wurtzite GaN with Ca on 16.7% of the cation sites and Ti on 16.7% of the cation sites, (0001) film at 0% biaxial strain, one quasi-random Ga32Ca8Ti8N48 cell | DFT-r2SCAN (remark: not checked against measurements) | piezoelectrically stiffened longitudinal sound velocity along the c axis 7.05 km s⁻¹
hydroxylated α-cristobalite SiO2(101) (4.9 OH/nm², single silanols), etch step (*NH)(*O)2SiF + HF(g) + H2O(g) → (*NH)(*O)SiF2 + *OH + H2O(g) (HF breaking the Si-O back bond, with H2O as the proton's relay; NH in place of one of the site's O neighbours), 1.63 nm² cell | HSE06-D3(BJ)//r²SCAN+rVV10 with a CCSD(T) cluster correction (remark: r2SCAN+rVV10 missed its lab check on barriers; a better way to the gas may need less) | overall reaction barrier, taken as the greatest climb from any state to a later one on the energy profile including desorption 1.35 eV